With PBE0-D3(BJ)/SMD//B3LYP-D4, we obtain for the aqueous oxidation of the Si-Ge bond of SiH2(OH)-GeH3 (a cluster model of SiGe) by H2O2 with NH3 (3 further explicit waters, etchant at 1 mol/L, its parts already together, multistep oxidation) (remark: this method missed its lab check; the change with temperature is unreliable; ωB97M-V's barriers for Ge and SiGe are far above those from measured etch rates) a log10 of the Eyring rate per bond in s⁻¹ (80 °C, 1 mol/L of preassociated etchant) of 6.0.

With ωB97M-V/C-PCM//B3LYP-D4, we obtain for the aqueous cleavage of the Si-N bond of Si(OH)3-NHSiH3 (a cluster model of silicon nitride) by acid hydrolysis with H3O⁺ (4 further explicit waters, etchant at 1 mol/L, associative path) (remark: this method missed its lab check; the change with temperature is unreliable; ωB97M-V's Si-N barriers are far below those from measured etch rates) a log10 of the Eyring rate per bond in s⁻¹ (80 °C, 1 mol/L of etchant) of 6.2 and a log10 of the Eyring rate per bond in s⁻¹ (160 °C, 1 mol/L of etchant) of 5.4.

With r²SCAN-D4/SMD//B3LYP-D4, we obtain for the aqueous cleavage of the Si-O bond of Si(SiH3)3-OH (a cluster model of silicon) by OH⁻ (3 further explicit waters, etchant at 1 mol/L, associative path) (remark: this method missed its lab check; the change with temperature is unreliable) a log10 of the Eyring rate per bond in s⁻¹ (80 °C, 1 mol/L of etchant) of 4.0.

With ωB97M-V/C-PCM//B3LYP-D4, we obtain for the rupture of the Si–N linkage of Si(OH)2F-NHSiH3, a molecular model of silicon nitride, by F⁻ together with NH4⁺ in aqueous medium (3 further explicit waters, etchant at 1 mol/L, its parts already together, associative path) (remark: this method missed its lab check; the change with temperature is unreliable; ωB97M-V's Si-N barriers are far below those from measured etch rates) a log10 of the Eyring rate per bond in s⁻¹ (80 °C, 1 mol/L of preassociated etchant) of 7.3.

Calculations on the aqueous cleavage of the Si-O bond of Si(OSiH3)F2-OSiH3 (a cluster model of SiO2) by water (1 further explicit water, in pure water, associative path) with PBE0-D3(BJ)/SMD//B3LYP-D4 (remark: this method missed its lab check; the change with temperature is unreliable) yield a log10 of the Eyring rate per bond in s⁻¹ (80 °C, in pure water) of 0.9 and a log10 of the Eyring rate per bond in s⁻¹ (160 °C, in pure water) of 1.5.

Calculations on the reaction of neutral HF with SiF3-C6H5 in water that breaks the Si-C bond (cluster model of an as-made or post-plasma low-k film) (3 further explicit waters, etchant at 1 mol/L, associative path) with ωB97M-V/C-PCM//B3LYP-D4 (remark: this method missed its lab check; the change with temperature is unreliable) yield a log10 of the Eyring rate per bond in s⁻¹ (80 °C, 1 mol/L of etchant) of -6.4.

Calculations on the aqueous cleavage of the Si-O bond of Si(OH)2F-OH by two HF (3 further explicit waters, etchant at 1 mol/L, its parts already together, associative path) with ωB97M-V/C-PCM//B3LYP-D4 (remark: this method missed its lab check; the change with temperature is unreliable) yield a log10 of the Eyring rate per bond in s⁻¹ (80 °C, 1 mol/L of preassociated etchant) of 3.5.

Calculations on the aqueous cleavage of the Ti-O bond of TiF3-OSi(OH)3 (a cluster model of a silicate of Ti) by H3PO4 (3 further explicit waters, etchant at 1 mol/L, a path on which the metal first binds the new group) with PBE0-D3(BJ)/SMD//B3LYP-D4 (remark: this method missed its lab check; the change with temperature is unreliable; the metal has fewer neighbors than in many solids, so may react far more easily than its film; the metal may hold too few waters; ωB97M-V's barriers on metals are below measured ones; forms with a further bridge, which can be much lower, were left out) yield a log10 of the Eyring rate per bond in s⁻¹ (80 °C, 1 mol/L of etchant) of 5.9 and a log10 of the Eyring rate per bond in s⁻¹ (160 °C, 1 mol/L of etchant) of 7.1.

Calculations on aqueous OH⁻ etching of the Si-O bond of Si(CH3)2-O in the ring cluster Si(CH3)2O(SiH2O) (model of a low-k organosilicate dielectric) (3 further explicit waters, etchant at 1 mol/L, direct path with no adduct) with LC-ωPBE-D3(BJ)/SMD//B3LYP-D4 (remark: this method missed its lab check; the change with temperature is unreliable) yield a log10 of the Eyring rate per bond in s⁻¹ (80 °C, 1 mol/L of etchant) of 5.2.

Calculations on aqueous In-N scission with HF2⁻ as the etching species (InCl2(H2O)-NHIn(OH)2(H2O) cluster for InN) (3 further explicit waters, etchant at 1 mol/L, a path on which the metal first binds the new group) with PBE0-D3(BJ)/SMD//B3LYP-D4 (remark: this method missed its lab check; the change with temperature is unreliable; the metal has fewer neighbors than in many solids, so may react far more easily than its film; the metal may hold too few waters; ωB97M-V's barriers on metals are below measured ones; forms with a further bridge, which can be much lower, were left out) yield a log10 of the Eyring rate per bond in s⁻¹ (80 °C, 1 mol/L of etchant) of 3.5.

With PBE0-D3(BJ)/SMD//B3LYP-D4, we obtain for the Ti-O bond scission of Ti(OSiH3)2(OH)-OSiH3 by water in aqueous solution, as a cluster model of Ti silicate (3 further explicit waters, in pure water, hydrolysis) (remark: this method missed its lab check; the change with temperature is unreliable; the metal has fewer neighbors than in many solids, so may react far more easily than its film; the metal may hold too few waters; ωB97M-V's barriers on metals are below measured ones; forms with a further bridge, which can be much lower, were left out) a log10 of the Eyring rate per bond in s⁻¹ (80 °C, in pure water) of 3.6 and a log10 of the Eyring rate per bond in s⁻¹ (160 °C, in pure water) of 3.5.

Calculations on Si-O bond breaking by F⁻(aq) in SiO2 modeled as a Si(OH)2F-OSi(OH)3 cluster (2 further explicit waters, etchant at 1 mol/L, associative path) with PBE0-D3(BJ)/SMD//B3LYP-D4 (remark: this method missed its lab check; the change with temperature is unreliable) yield a log10 of the Eyring rate per bond in s⁻¹ (80 °C, 1 mol/L of etchant) of 3.4.

Calculations on Ta–O bond cleavage in TaO(OH)2-OTaO(OH)2 (a cluster model of Ta2O5) by aqueous NH2OH attacking through its O atom (3 further explicit waters, etchant at 1 mol/L, a path on which the metal first binds the new group) with PBE0-D3(BJ)/SMD//B3LYP-D4 (remark: this method missed its lab check; the change with temperature is unreliable; the metal has fewer neighbors than in many solids, so may react far more easily than its film; the metal may hold too few waters; ωB97M-V's barriers on metals are below measured ones; forms with a further bridge, which can be much lower, were left out) yield a log10 of the Eyring rate per bond in s⁻¹ (80 °C, 1 mol/L of etchant) of 4.4.

Calculations on the aqueous oxidation of the Ge-Ge bond of Ge(OH)3-GeH3 (a cluster model of germanium) by peracetic acid with HF (3 further explicit waters, etchant at 1 mol/L, its parts already together, multistep oxidation) with PBE0-D3(BJ)/SMD//B3LYP-D4 (remark: this method missed its lab check; the change with temperature is unreliable; ωB97M-V's barriers for Ge and SiGe are far above those from measured etch rates) yield a log10 of the Eyring rate per bond in s⁻¹ (80 °C, 1 mol/L of preassociated etchant) of -1.8.

Calculations on Si-Cl bond cleavage in Si(SiH3)3-Cl (cluster model of halogen-etched Si) by aqueous HF2⁻ (1 further explicit water, etchant at 1 mol/L, associative path) with PBE0-D3(BJ)/SMD//B3LYP-D4 (remark: this method missed its lab check; the change with temperature is unreliable; with so few waters the barrier may be far off) yield a log10 of the Eyring rate per bond in s⁻¹ (80 °C, 1 mol/L of etchant) of 7.5.

Calculations on Si-Ge bond breaking by F⁻(aq) in SiGe modeled as a SiF3-Ge(GeH3)3 cluster (3 further explicit waters, etchant at 1 mol/L, associative path) with ωB97M-V/C-PCM//B3LYP-D4 (remark: this method missed its lab check; the change with temperature is unreliable; rough, as its top isn't a saddle; ωB97M-V's barriers for Ge and SiGe are far above those from measured etch rates) yield a log10 of the Eyring rate per bond in s⁻¹ (80 °C, 1 mol/L of etchant) of 5.9.

Calculations on the aqueous cleavage of the Si-Si bond of SiH-Si at a corner of a ten-atom cage cut from silicon and capped with H, as on a (111) face (a cluster model of silicon) by water (helped by H3PO4) (3 further explicit waters, etchant at 1 mol/L, associative path) with r²SCAN-D4/SMD//B3LYP-D4 (remark: this method missed its lab check; the change with temperature is unreliable) yield a log10 of the Eyring rate per bond in s⁻¹ (80 °C, 1 mol/L of etchant) of -12.3 and a log10 of the Eyring rate per bond in s⁻¹ (160 °C, 1 mol/L of etchant) of -9.4.

Calculations on the aqueous oxidation of the Si-Si bond of SiH-Si at a corner of a ten-atom cage cut from silicon and capped with H, as on a (111) face (a cluster model of silicon) by peracetic acid with HF (3 further explicit waters, etchant at 1 mol/L, its parts already together, multistep oxidation) with r²SCAN-D4/SMD//B3LYP-D4 (remark: this method missed its lab check; the change with temperature is unreliable) yield a log10 of the Eyring rate per bond in s⁻¹ (80 °C, 1 mol/L of preassociated etchant) of -3.4.

Calculations on the aqueous cleavage of the Si-Ge bond of SiH2-Ge on an edge of a ten-atom cage cut from silicon and capped with H, as on a (100) face, with Si elsewhere (a cluster model of SiGe) by HF2⁻ (3 further explicit waters, etchant at 1 mol/L, associative path) with ωB97M-V/C-PCM//B3LYP-D4 (remark: this method missed its lab check; the change with temperature is unreliable; rough, as its top isn't a saddle; ωB97M-V's barriers for Ge and SiGe are far above those from measured etch rates) yield a log10 of the Eyring rate per bond in s⁻¹ (80 °C, 1 mol/L of etchant) of 1.0.

Calculations on oxidation of Si(OH)3-H at its Si-H bond by H2O2 with F⁻ ions in aqueous solution (3 further explicit waters, etchant at 1 mol/L, its parts already together, multistep oxidation) with r²SCAN-D4/SMD//B3LYP-D4 (remark: this method missed its lab check; the change with temperature is unreliable) yield a log10 of the Eyring rate per bond in s⁻¹ (80 °C, 1 mol/L of preassociated etchant) of 2.0.

With LC-ωPBE-D3(BJ)/SMD//B3LYP-D4, we obtain for the aqueous cleavage of the Si-N bond of Si(OSiH3)2(NH2)-NHSiH3 (a cluster model of silicon oxynitride) by H2F3⁻ (3 further explicit waters, etchant at 1 mol/L, associative path) (remark: this method missed its lab check; the change with temperature is unreliable; probably overstates the barrier, as another protonated group would leave first; ωB97M-V's Si-N barriers are far below those from measured etch rates) a log10 of the Eyring rate per bond in s⁻¹ (80 °C, 1 mol/L of etchant) of 5.9.

Calculations on H3PO4-mediated Cd–Te bond scission in the CdTe model cluster Cd(OH)(H2O)2-TeH in water (3 further explicit waters, etchant at 1 mol/L, a path on which the metal first binds the new group) with r²SCAN-D4/SMD//B3LYP-D4 (remark: this method missed its lab check; the change with temperature is unreliable; the metal has fewer neighbors than in many solids, so may react far more easily than its film; the metal may hold too few waters; ωB97M-V's barriers on metals are below measured ones) yield a log10 of the Eyring rate per bond in s⁻¹ (80 °C, 1 mol/L of etchant) of 4.3 and a log10 of the Eyring rate per bond in s⁻¹ (160 °C, 1 mol/L of etchant) of 6.3.

Calculations on the HO2⁻(aq) oxidation of the Si–C bond of the SiC or SiCO cluster model SiF3–CH2SiH3 (3 further explicit waters, etchant at 1 mol/L, multistep oxidation) with LC-ωPBE-D3(BJ)/SMD//B3LYP-D4 (remark: this method missed its lab check; the change with temperature is unreliable) yield a log10 of the Eyring rate per bond in s⁻¹ (80 °C, 1 mol/L of etchant) of -10.0.

With ωB97M-V/C-PCM//B3LYP-D4, we obtain for HCl-mediated Y–O bond scission in the Y2O3 model cluster Y(OH)2(H2O)-OY(OH)2(H2O) in water (3 further explicit waters, etchant at 1 mol/L, its parts already together, a path on which the metal first binds the new group) (remark: this method missed its lab check; the change with temperature is unreliable; the metal has fewer neighbors than in many solids, so may react far more easily than its film; the metal may hold too few waters; ωB97M-V's barriers on metals are below measured ones; forms with a further bridge, which can be much lower, were left out) a log10 of the Eyring rate per bond in s⁻¹ (80 °C, 1 mol/L of preassociated etchant) of 0.3.